Computed values

crystal, system, functional, remark, E − EV of amorphous HfO2 for the vertical +1 → 0 transition [eV], energy gained by relaxing the defect in charge state 0 from the geometry of charge state +1 [eV], E − EV of amorphous HfO2 for the vertical 0 → +1 transition [eV], energy gained by relaxing the defect in charge state +1 from the geometry of charge state 0 [eV], ΔQ between the relaxed geometries of charge states +1 and 0 [amu^½ Å]
interstitial O near the interface of amorphous HfO2 on amorphous Al2O3, "0.9 Å into the amorphous HfO2 from interface 1, bonded to 1 Hf + 1 O at charge +2, bonded to 2 Al + 1 Hf at charge -2", HSE, one site in one model; includes a wider rearrangement of the stack; not converged with the cell's size; this method missed its lab check; includes rebonding, 3.54, 1.90, -0.01, 1.65, 4.7